Simulation summary

- (010) SnY₄Te₄ surface (space group C2/m, monoclinic), 4.3 Å film: DFT (r2SCAN) surface energy σ 0.7 J/m²
- (010) In₄PdIrBa₂ surface (space group Amm2, orthorhombic), 4.5 Å film: DFT (LDA) (remark: doubtful: it includes the strain energy of another functional's geometry) surface energy σ 1.0 J/m²
- RbGeF2Cl (space group P21/m), (010) surface, 18.0 Å film: PET-MAD-S 1.6 (machine-learned potential) surface energy σ 0.2 J/m²
- (110) Zn₃TiSc₂ surface (space group P4/mmm, tetragonal), 4.6 Å film: PET-MAD-S 1.6 (machine-learned potential) surface energy σ 1.6 J/m²
- (100) TlThTe₂Br surface (space group P2₁/m, monoclinic), 9.1 Å film: DFT (r2SCAN) surface energy σ 0.1 J/m²
- (0001) ZrFe₆Ge₄ surface (space group R3̄m, rhombohedral), 19.7 Å film: DFT (r2SCAN) (remark: not the ground state) surface energy σ 1.5 J/m²
- (112̄0) CuSe₂ surface (space group P6₃/mmc, hexagonal), 9.5 Å film: DFT (r2SCAN) surface energy σ 0.4 J/m²
- BaRhIrSn2 (space group I-4m2), (100) surface, 4.4 Å film: PET-OMat-S (machine-learned potential) surface energy σ 0.8 J/m²
- (112̄0) AgScGe surface (space group P6̄m2, hexagonal), 8.6 Å film: PET-OMAD-S (machine-learned potential) surface energy σ 1.3 J/m²
- (100) IrNb₂HfO₈ surface (space group Cmmm, orthorhombic), 10.2 Å film: vdW-DF2 (remark: doubtful: it includes the strain energy of another functional's geometry) surface energy σ 1.7 J/m²
- (010) Ir₃ZrMg₂ surface (space group Cmmm, orthorhombic), 13.4 Å film: DFT (LDA) (remark: doubtful: it includes the strain energy of another functional's geometry) surface energy σ 2.4 J/m²
- (001) V₂Al₂O₇ surface (space group C2/c, monoclinic), 14.5 Å film: DFT (PBEsol) surface energy σ 1.3 J/m²
- (010) MgCa₂PAs surface (space group Cmc2₁, orthorhombic), 7.9 Å film: DFT (PBEsol) surface energy σ 0.9 J/m²
- (001) NbSi surface (space group P2₁3, cubic), 5.0 Å film: hybrid DFT (HSE06) (remark: doubtful: it includes the strain energy of another functional's geometry) surface energy σ 2.1 J/m²
- (010) VMg₅O₆ surface (space group C2/m, monoclinic), 4.5 Å film: LDA+U (remark: doubtful: it includes the strain energy of another functional's geometry) surface energy σ 2.5 J/m²
- KCNSe (space group P21/c), (010) surface, 3.7 Å film: BEEF-vdW (remark: doubtful: it includes the strain energy of another functional's geometry) surface energy σ 0.2 J/m²
- CuIn3 (space group P21/m), (010) surface, 7.9 Å film: BEEF-vdW (remark: doubtful: it includes the strain energy of another functional's geometry) surface energy σ 0.6 J/m²
- MgCu2Se2 (space group R-3m), (11-20) surface, 7.8 Å film: hybrid DFT (HSE06) surface energy σ 0.4 J/m²
- (101̄1) Sn₄ZnCo₂ surface (space group R3̄m, rhombohedral), 7.2 Å film: optPBE-vdW (remark: doubtful: it includes the strain energy of another functional's geometry) surface energy σ 0.8 J/m²
- AlSnS2 (space group I4/mcm), (100) surface, 3.9 Å film: r²SCAN+SOC surface energy σ 0.2 J/m²
- (0001) SnGa₂Co₂ surface (space group P3̄m1, trigonal), 9.7 Å film: mBEEF (remark: doubtful: it includes the strain energy of another functional's geometry) surface energy σ 1.6 J/m²
- (100) Cu₂SiS₃ surface (space group Cmc2₁, orthorhombic), 16.2 Å film: DFT (LDA) (remark: doubtful: it includes the strain energy of another functional's geometry) surface energy σ 0.4 J/m²
- (100) CuTaTi surface (space group P4/nmm, tetragonal), 9.5 Å film: HSEsol (remark: doubtful: it includes the strain energy of another functional's geometry) surface energy σ 2.5 J/m²
- SrAu3 (space group R-3m), (11-20) surface, 7.0 Å film: AM05 surface energy σ 1.0 J/m²